Relaxed structures from a DFT study of the etch step (*N)2SiF2 + COF2(g) → (*N)SiF3 + *N(COF) (COF2 breaking the Si-N back bond; once the site has reacted with 1 HF; the site also has a dative bond to *NH2) on β-Si3N4(0001) with 6.0 F and 6.0 NH per nm²

They can include metastable forms, forms that only their symmetry keeps from distorting, and reference structures, such as a clean host or a free molecule. Many lattices were held, and may come from another functional. Learned potentials proposed many of the starting structures, and made any amorphous part.

A slab (1 C, 12 F, 28 H, 60 N, 1 O and 45 Si atoms), relaxed in r2SCAN+rVV10 with the first 60 atoms held:
147
Lattice="13.1581 0 0 -6.5791 11.3953 0 0 0 25" pbc="T T F"
H 10.907 0.976 6
H 6.859 1.361 6
H 1.971 1.461 6
H 4.328 4.775 6
H 0.28 5.159 6
H 8.55 5.26 6
H -2.251 8.573 6
H 6.859 8.958 6
H 1.971 9.058 6
H 4.546 1.866 6.36
H -0.657 2.727 6.36
H 9.269 3.005 6.359
H -2.033 5.664 6.36
H 5.922 6.525 6.36
H 2.689 6.803 6.359
H 4.546 9.463 6.36
H -0.657 10.323 6.36
H -3.89 10.602 6.359
N 8.772 0 7.197
Si 10.487 0.212 7.197
Si 7.731 1.379 7.197
Si 1.52 2.207 7.197
N -0.203 2.392 7.197
N 4.609 2.426 7.197
N 8.752 2.779 7.197
N 2.193 3.798 7.197
Si 3.908 4.011 7.197
Si 1.152 5.177 7.197
Si 8.099 6.006 7.197
N -1.97 6.225 7.197
N 6.376 6.191 7.197
N 2.173 6.577 7.197
N -4.386 7.597 7.197
Si -2.672 7.809 7.197
Si 7.731 8.975 7.197
Si 1.52 9.804 7.197
N -0.203 9.989 7.197
N 4.609 10.023 7.197
N -4.406 10.375 7.197
N 4.386 0 8.649
N 10.985 1.02 8.649
N 1.97 1.372 8.649
N 6.783 1.406 8.649
Si 5.059 1.591 8.649
Si -1.152 2.42 8.649
Si 9.251 3.586 8.649
N -2.193 3.799 8.649
N 4.406 4.818 8.649
N 0.203 5.205 8.649
N 8.549 5.171 8.649
Si -1.52 5.389 8.649
Si 5.427 6.218 8.649
Si 2.672 7.384 8.649
N 4.386 7.597 8.649
N -2.173 8.617 8.649
N 1.97 8.969 8.649
N 6.782 9.003 8.649
Si 5.059 9.188 8.649
Si -1.152 10.017 8.649
Si -3.908 11.183 8.649
N 8.757 0.017 10.089
Si 10.47 0.211 10.086
Si 7.727 1.405 10.099
N -0.223 2.406 10.109
N 4.615 2.418 10.101
N 8.749 2.812 10.11
Si 3.902 4 10.108
Si 1.165 5.172 10.115
Si 8.088 5.998 10.089
N -1.929 6.222 10.113
N 6.361 6.167 10.099
N 2.169 6.594 10.103
N 8.78 7.576 10.098
Si -2.668 7.801 10.088
Si 7.741 8.952 10.079
Si 1.512 9.826 10.077
N -0.212 9.98 10.093
N 4.616 10.028 10.097
N -4.342 10.311 10.062
Si 1.518 2.161 10.156
N 2.186 3.779 10.175
N 10.844 1.088 11.525
N 1.985 1.281 11.527
N 6.776 1.411 11.54
Si -1.214 2.403 11.519
N 8.6 5.214 11.533
Si 2.685 7.453 11.529
N -2.209 8.644 11.528
N 6.784 8.901 11.511
N 1.997 9.028 11.515
Si -3.82 11.175 11.457
Si 5.056 1.618 11.584
Si 9.237 3.611 11.583
N 4.348 4.845 11.557
N 0.244 5.18 11.607
Si -1.493 5.401 11.586
Si 5.421 6.223 11.564
N 4.396 7.614 11.637
Si 5.072 9.211 11.566
Si -1.123 9.996 11.565
N -2.185 3.815 11.694
N -2.141 11.387 11.673
F 13.114 0.019 11.886
N -0.097 2.307 12.92
N 4.545 2.52 12.947
H 0.604 3.05 12.884
N 6.473 6.199 12.914
N -1.982 6.314 12.946
N 2.144 6.676 12.938
Si 7.696 8.933 12.948
N -0.129 9.919 12.947
N 4.49 10.081 12.923
N -4.534 10.43 12.917
Si 10.409 0.25 12.968
Si 0.955 0.741 13.004
Si 7.692 1.389 12.996
N 8.653 2.784 12.961
Si 8.152 6.053 12.964
Si -2.674 7.85 12.973
Si 1.56 9.829 12.979
N 8.727 0.032 13.134
Si 3.944 4.088 13.05
Si 1.132 5.364 13.076
N -4.362 7.645 13.117
N 2.225 4.077 13.582
H 4.308 1.941 13.748
H -3.89 10.5 13.707
H -0.594 2.405 13.806
H 9.087 3.068 13.831
H -1.984 5.793 13.816
H 6.009 6.391 13.794
H 2.689 6.903 13.763
H 4.582 9.599 13.81
H -0.589 10.207 13.803
F 2.113 1.292 14.039
F 10.863 1.174 14.187
F 4.554 5.018 14.195
F 8.655 5.255 14.249
F -2.245 8.729 14.234
F 6.733 8.891 14.207
F 0.083 0.159 14.261
F 6.724 1.355 14.256
F 0.127 5.473 14.296
F 2.057 9.034 14.267
C 2.205 3.526 14.851
F 0.954 3.364 15.339
O 3.149 3.209 15.506

A slab (1 C, 12 F, 28 H, 60 N, 1 O and 45 Si atoms), relaxed in r2SCAN+rVV10 with the first 60 atoms held:
147
Lattice="13.1581 0 0 -6.5791 11.3953 0 0 0 25" pbc="T T F"
H 10.907 0.976 6
H 6.859 1.361 6
H 1.971 1.461 6
H 4.328 4.775 6
H 0.28 5.159 6
H 8.55 5.26 6
H -2.251 8.573 6
H 6.859 8.958 6
H 1.971 9.058 6
H 4.546 1.866 6.36
H -0.657 2.727 6.36
H 9.268 3.005 6.359
H -2.033 5.664 6.36
H 5.922 6.525 6.36
H 2.69 6.803 6.359
H 4.546 9.463 6.36
H -0.657 10.323 6.36
H -3.89 10.602 6.359
N 8.772 0 7.197
Si 10.487 0.212 7.197
Si 7.731 1.378 7.197
Si 1.52 2.207 7.197
N -0.203 2.392 7.197
N 4.609 2.426 7.197
N 8.752 2.779 7.197
N 2.193 3.798 7.197
Si 3.908 4.011 7.197
Si 1.152 5.177 7.197
Si 8.099 6.006 7.197
N -1.97 6.225 7.197
N 6.376 6.19 7.197
N 2.173 6.577 7.197
N -4.386 7.597 7.197
Si -2.672 7.809 7.197
Si 7.731 8.975 7.197
Si 1.52 9.804 7.197
N -0.203 9.989 7.197
N 4.609 10.023 7.197
N -4.406 10.375 7.197
N 4.386 0 8.649
N 10.985 1.02 8.649
N 1.97 1.372 8.649
N 6.782 1.406 8.649
Si 5.059 1.591 8.649
Si -1.152 2.42 8.649
Si 9.251 3.586 8.649
N -2.193 3.798 8.649
N 4.406 4.818 8.649
N 0.203 5.205 8.649
N 8.549 5.171 8.649
Si -1.52 5.39 8.649
Si 5.427 6.218 8.649
Si 2.672 7.384 8.649
N 4.386 7.597 8.649
N -2.173 8.617 8.649
N 1.97 8.969 8.649
N 6.782 9.003 8.649
Si 5.059 9.188 8.649
Si -1.152 10.017 8.649
Si -3.908 11.183 8.649
N 8.777 0.009 10.091
Si 10.488 0.193 10.084
Si 7.739 1.387 10.087
N -0.228 2.406 10.097
N 4.62 2.419 10.094
N 8.759 2.79 10.097
Si 3.905 3.992 10.097
Si 1.17 5.16 10.102
Si 8.087 6.015 10.089
N -1.932 6.221 10.101
N 6.36 6.187 10.095
N 2.17 6.587 10.106
N -4.38 7.596 10.109
Si -2.66 7.802 10.092
Si 7.745 8.988 10.09
Si 1.506 9.822 10.081
N -0.215 9.994 10.095
N 4.624 10.014 10.103
N -4.388 10.382 10.089
Si 1.496 2.152 10.188
N 2.192 3.76 10.186
N 10.959 1.017 11.538
N 6.796 1.385 11.525
Si -1.24 2.432 11.48
N 4.356 4.845 11.535
N 8.55 5.188 11.525
Si 2.658 7.444 11.548
N -2.168 8.607 11.523
N 1.989 9.026 11.522
N 6.797 8.979 11.534
N 4.394 0.014 11.629
Si 5.081 1.592 11.553
Si 9.221 3.611 11.557
N 10.943 3.828 11.624
N 0.251 5.133 11.575
Si -1.49 5.404 11.567
Si 5.415 6.227 11.554
N 4.378 7.604 11.647
Si 5.081 9.188 11.571
Si -1.163 10.011 11.558
Si -3.9 11.172 11.573
N 1.823 1.293 11.669
N 4.625 2.508 12.912
N 8.702 2.742 12.932
N 6.448 6.209 12.909
N -1.979 6.298 12.926
N -0.154 9.97 12.938
N -4.265 10.127 12.867
N 4.551 10.064 12.935
Si 10.435 0.204 12.973
Si 7.714 1.366 12.978
N -0.297 2.463 12.968
Si 4.009 4.056 13.01
Si 1.156 5.285 13.039
Si 8.119 5.991 12.979
N 2.059 6.685 12.958
Si -2.697 7.835 12.97
Si 7.754 8.894 12.966
Si 1.529 9.826 12.98
N 8.752 0.012 13.114
N 8.784 7.541 13.149
H -0.213 3.412 13.318
Si 1.227 1.453 13.415
F 0.291 0.158 13.614
N 2.321 4.057 13.598
H 4.387 1.922 13.706
H -0.914 2.056 13.686
H -3.81 10.392 13.731
H 9.082 3.072 13.811
H -1.985 5.778 13.795
H 5.99 6.465 13.776
H 2.563 6.93 13.805
H 4.74 9.615 13.824
H -0.623 10.195 13.808
F 2.689 0.981 13.994
F 4.643 4.921 14.197
F 0.022 5.129 14.152
F 8.581 5.137 14.245
F 6.78 8.906 14.229
F 10.903 1.048 14.254
F 6.768 1.355 14.254
F -2.204 8.635 14.258
F 2.015 9.037 14.273
F 0.945 2.136 14.897
C 2.421 4.081 15.007
F 3.291 3.135 15.431
O 1.937 4.837 15.781

A slab (1 C, 12 F, 28 H, 60 N, 1 O and 45 Si atoms), relaxed in r2SCAN+rVV10 with the first 60 atoms held:
147
Lattice="13.1581 0 0 -6.5791 11.3953 0 0 0 25" pbc="T T F"
H 10.907 0.976 6
H 6.859 1.361 6
H 1.971 1.461 6
H 4.328 4.775 6
H 0.28 5.159 6
H 8.55 5.26 6
H -2.251 8.573 6
H 6.859 8.958 6
H 1.971 9.058 6
H 4.546 1.866 6.36
H -0.657 2.727 6.36
H 9.269 3.005 6.359
H -2.033 5.664 6.36
H 5.922 6.525 6.36
H 2.689 6.803 6.359
H 4.546 9.463 6.36
H -0.657 10.323 6.36
H -3.89 10.602 6.359
N 8.772 0 7.197
Si 10.487 0.212 7.197
Si 7.731 1.379 7.197
Si 1.52 2.207 7.197
N -0.203 2.392 7.197
N 4.609 2.426 7.197
N 8.752 2.779 7.197
N 2.193 3.798 7.197
Si 3.908 4.011 7.197
Si 1.152 5.177 7.197
Si 8.099 6.006 7.197
N -1.97 6.225 7.197
N 6.376 6.191 7.197
N 2.173 6.577 7.197
N -4.386 7.597 7.197
Si -2.672 7.809 7.197
Si 7.731 8.975 7.197
Si 1.52 9.804 7.197
N -0.203 9.989 7.197
N 4.609 10.023 7.197
N -4.406 10.375 7.197
N 4.386 0 8.649
N 10.985 1.02 8.649
N 1.97 1.372 8.649
N 6.783 1.406 8.649
Si 5.059 1.591 8.649
Si -1.152 2.42 8.649
Si 9.251 3.586 8.649
N -2.193 3.799 8.649
N 4.406 4.818 8.649
N 0.203 5.205 8.649
N 8.549 5.171 8.649
Si -1.52 5.389 8.649
Si 5.427 6.218 8.649
Si 2.672 7.384 8.649
N 4.386 7.597 8.649
N -2.173 8.617 8.649
N 1.97 8.969 8.649
N 6.782 9.003 8.649
Si 5.059 9.188 8.649
Si -1.152 10.017 8.649
Si -3.908 11.183 8.649
N 8.772 0.013 10.086
Si 10.488 0.218 10.102
Si 7.738 1.392 10.089
Si 1.475 2.187 10.122
N 4.611 2.409 10.101
N 8.728 2.805 10.092
Si 3.904 3.994 10.107
Si 1.157 5.177 10.109
Si 8.077 6.004 10.092
N -1.936 6.24 10.088
N 6.35 6.181 10.104
N 2.179 6.584 10.095
N 8.773 7.584 10.107
Si -2.669 7.802 10.084
Si 7.737 8.96 10.086
Si 1.526 9.823 10.079
N -0.199 9.969 10.087
N 4.631 10.029 10.101
N -4.351 10.327 10.065
N -0.242 2.381 10.154
N 2.185 3.77 10.176
N 1.997 1.247 11.518
N 6.802 1.399 11.537
Si 9.208 3.623 11.548
N 10.902 3.864 11.532
N 8.525 5.202 11.54
Si -1.505 5.406 11.545
Si 2.669 7.432 11.539
N -2.188 8.616 11.528
N 2.012 9.023 11.514
N 6.805 8.991 11.538
Si -3.759 11.061 11.498
N 10.881 1.069 11.55
Si 5.091 1.594 11.563
Si -1.253 2.462 11.616
N 4.351 4.821 11.565
N 0.226 5.183 11.563
Si 5.404 6.21 11.57
N 4.389 7.604 11.635
Si 5.078 9.195 11.566
Si -1.098 9.961 11.563
N -2.103 11.371 11.634
O 0.096 0.516 12.603
C 1.184 1.011 12.589
N 4.535 2.462 12.916
N 8.695 2.763 12.94
N 6.425 6.21 12.94
N -1.982 6.289 12.929
N 2.091 6.63 12.914
N -0.112 9.905 12.949
N 4.54 10.065 12.925
N -4.288 10.225 12.885
Si 10.45 0.226 12.992
Si 7.729 1.373 12.987
Si 3.924 4.029 13.037
Si 1.143 5.239 13.027
Si 8.102 6.015 12.988
Si -2.693 7.818 12.973
Si 7.758 8.938 12.966
Si 1.578 9.817 12.981
N 8.756 0.015 13.133
N -0.55 2.83 13.144
N 8.776 7.578 13.143
H -1.071 3.558 13.613
N 2.263 4.033 13.575
H -3.744 10.41 13.719
F 1.791 1.264 13.783
H 4.431 1.898 13.754
H -0.345 2.129 13.834
H 9.114 3.074 13.809
H -1.95 5.78 13.804
H 5.95 6.407 13.812
H 2.59 6.866 13.766
H 4.649 9.583 13.81
H -0.583 10.15 13.812
F 6.752 1.358 14.244
F 6.816 9.029 14.246
F 10.919 0.976 14.313
F 4.622 4.784 14.27
F 8.582 5.186 14.263
F 0.164 5.358 14.292
F -2.219 8.652 14.251
F 2.083 9.01 14.259
Si 2.114 3.633 15.225
F 3.262 2.617 15.615
F 0.752 2.976 15.658
F 2.301 4.888 16.158

A slab (1 C, 12 F, 28 H, 60 N, 1 O and 45 Si atoms), relaxed in r2SCAN+rVV10 with the first 60 atoms held:
147
Lattice="13.1581 0 0 -6.5791 11.3953 0 0 0 25" pbc="T T F"
H 10.907 0.976 6
H 6.859 1.361 6
H 1.971 1.461 6
H 4.328 4.775 6
H 0.28 5.159 6
H 8.55 5.26 6
H -2.251 8.573 6
H 6.859 8.958 6
H 1.971 9.058 6
H 4.546 1.866 6.36
H -0.657 2.727 6.36
H 9.269 3.005 6.359
H -2.033 5.664 6.36
H 5.922 6.525 6.36
H 2.689 6.803 6.359
H 4.546 9.463 6.36
H -0.657 10.323 6.36
H -3.89 10.602 6.359
N 8.772 0 7.197
Si 10.487 0.212 7.197
Si 7.731 1.379 7.197
Si 1.52 2.207 7.197
N -0.203 2.392 7.197
N 4.609 2.426 7.197
N 8.752 2.779 7.197
N 2.193 3.798 7.197
Si 3.908 4.011 7.197
Si 1.152 5.177 7.197
Si 8.099 6.006 7.197
N -1.97 6.225 7.197
N 6.376 6.191 7.197
N 2.173 6.577 7.197
N -4.386 7.597 7.197
Si -2.672 7.809 7.197
Si 7.731 8.975 7.197
Si 1.52 9.804 7.197
N -0.203 9.989 7.197
N 4.609 10.023 7.197
N -4.406 10.375 7.197
N 4.386 0 8.649
N 10.985 1.02 8.649
N 1.97 1.372 8.649
N 6.783 1.406 8.649
Si 5.059 1.591 8.649
Si -1.152 2.42 8.649
Si 9.251 3.586 8.649
N -2.193 3.799 8.649
N 4.406 4.818 8.649
N 0.203 5.205 8.649
N 8.549 5.171 8.649
Si -1.52 5.389 8.649
Si 5.427 6.218 8.649
Si 2.672 7.384 8.649
N 4.386 7.597 8.649
N -2.173 8.617 8.649
N 1.97 8.969 8.649
N 6.782 9.003 8.649
Si 5.059 9.188 8.649
Si -1.152 10.017 8.649
Si -3.908 11.183 8.649
N 8.778 0.02 10.097
Si 10.497 0.224 10.106
Si 7.735 1.394 10.091
Si 1.473 2.173 10.131
N -0.236 2.403 10.126
N 4.605 2.409 10.1
N 8.724 2.806 10.09
Si 3.9 3.994 10.106
Si 1.157 5.179 10.114
Si 8.078 6.004 10.093
N -1.936 6.23 10.093
N 6.35 6.179 10.103
N 2.183 6.585 10.097
N 8.777 7.582 10.109
Si -2.662 7.797 10.088
Si 7.74 8.956 10.086
Si 1.527 9.83 10.078
N -0.198 9.977 10.087
N 4.637 10.033 10.104
N -4.345 10.32 10.063
N 2.181 3.762 10.192
N 10.916 1.083 11.55
N 1.916 1.204 11.54
N 6.796 1.408 11.54
Si 9.197 3.624 11.546
N 10.886 3.86 11.529
N 8.515 5.201 11.542
Si 2.679 7.448 11.532
N -2.171 8.602 11.534
N 2.013 9.033 11.512
N 6.811 8.976 11.542
Si -3.769 11.058 11.503
Si 5.084 1.596 11.564
Si -1.235 2.5 11.568
N 4.343 4.826 11.563
N 0.229 5.208 11.573
Si -1.509 5.399 11.561
Si 5.405 6.212 11.569
N 4.396 7.608 11.628
Si 5.086 9.198 11.569
Si -1.101 9.964 11.564
N -2.112 11.376 11.629
O 0.086 0.252 12.622
C 1.09 0.889 12.606
N 4.492 2.462 12.908
N 8.69 2.77 12.941
N 6.419 6.202 12.944
N -1.989 6.273 12.942
N 2.111 6.668 12.922
N -0.104 9.929 12.945
N 4.503 10.053 12.923
N -4.244 10.184 12.885
Si 10.465 0.237 12.981
Si 7.727 1.381 12.99
N -0.353 2.832 12.994
H 0.649 2.963 12.985
Si 3.897 4.036 13.027
Si 1.125 5.318 13.049
Si 8.096 6.006 12.995
Si -2.69 7.807 12.981
Si 7.768 8.928 12.97
Si 1.587 9.834 12.98
N 8.769 0.034 13.14
N 8.778 7.564 13.153
N 2.225 4.058 13.573
H 4.36 1.891 13.736
H -3.691 10.365 13.714
F 1.686 1.206 13.805
H -0.612 2.337 13.837
H 9.13 3.075 13.802
H -1.975 5.733 13.8
H 5.943 6.408 13.814
H 2.599 6.924 13.774
H 4.625 9.578 13.81
H -0.575 10.162 13.812
F 6.742 1.363 14.242
F 6.816 9.027 14.242
F 10.971 1.048 14.257
F 4.584 4.789 14.267
F 8.567 5.175 14.271
F 0.179 5.447 14.327
F -2.205 8.64 14.255
F 2.073 9.031 14.268
Si 2.098 3.672 15.236
F 3.231 2.636 15.608
F 0.727 3.031 15.653
F 2.312 4.926 16.163
